Simulation summary

Ti4CrAlC2 (P-6m2, No. 187), Mg substituting for Ti (Mg_Ti) (site 1 of 2), doped with 25% magnesium
functional: DFT (r2SCAN)
density of states within about 0.4 eV of the Fermi level: 0.527 states/eV per atom
spin polarisation near the Fermi level: 1.14 %
net spin moment of the cell: 2.845 μB
largest spin moment on one atom: 3.548 μB

La6RhSb2 (P31m, No. 157), neutral Sb vacancy (V_Sb), 27-atom simulation cell
functional: DFT-PBEsol
density of states within about 0.4 eV of the Fermi level: 1.203 states/eV per atom

Hf4Ti2Al3C3 (C2/c), B substituting for C (site 2 of 2), 1 in 6
functional: r2SCAN+SOC
remark: doubtful: it includes the strain energy of another functional's geometry
substitution energy: 1.4 eV

MnIr2Co (I-4m2, No. 119), (100) face, 7.3 Å thin film
functional: DFT (r2SCAN)
remark: doubtful: it includes the strain energy of another functional's geometry
surface energy: 2.5 J/m2

mercury indium sulfide (I4_1/amd, No. 141), neutral interstitial S (S_i), 28-atom simulation cell
functional: DFT (r2SCAN)
net spin moment of the cell: 0.000 μB
largest spin moment on one atom: 0.000 μB

FePd6Zn5 (C2/m, No. 12), (100) face, 19.6 Å thin film
functional: HISS
net moment: 0.3 μB/atom

Ti5In2Sb (I4/mmm, No. 139)
functional: DFT (r2SCAN)
volume: 18 Å³/atom

Sc2Mo2B3 (P-1, No. 2)
functional: hybrid DFT (HSE06)
calculated band gap: 0.0 eV

Au2Ga5 (C2/c)
functional: DFT (r2SCAN)
energy of formation: -0.1 eV/atom

V2Ni3 (Cmcm), (100) surface, 12.6 Å film
functional: DFT (r2SCAN)
mean distance to the nearest neighbour: 2.439 Å
distance between the film's outermost nuclei: 11.44 Å
shortest distance between two atoms: 2.426 Å

CaLaZnIn (F-43m, No. 216), (110) face, 10.7 Å thin film
functional: HISS
work function: 3.4 eV

Tl2CuNiF6 (P4/mmm, No. 123), neutral F vacancy (V_F) (next to 1 Cu and 1 Ni), vs. pure elements, 30 atoms/cell
functional: DFT-PBEsol
remark: not the ground state; doubtful
defect formation energy: 3.0 eV

YCuP, (11-20)-oriented film, ≈8-Å-thick layer with the outermost Cu substituted by Co, indices in the ordered crystal's lattice basis
functional: DFT (r2SCAN)
density of states within about 0.2 eV of the Fermi level: 0.351 states/eV per atom
spin polarisation near the Fermi level: -43.21 %
largest spin moment on one atom: 1.534 μB

Sc6ZnSnN8 (P-42m), Y substituting for Sc (site 2 of 3), 1 in 12
functional: vdW-DF-cx
remark: doubtful: it includes the strain energy of another functional's geometry
substitution energy: 0.5 eV

La6In2N (Fm-3m), O substituting for N, 1 in 4
functional: SCAN+rVV10
density of states within about 0.4 eV of the Fermi level: 0.918 states/eV per atom

Rb2AgAsS4 (P-1), neutral Rb vacancy (8-fold site), 32-atom cell, from the pure elements
functional: DFT (r2SCAN)
defect formation energy: 3.8 eV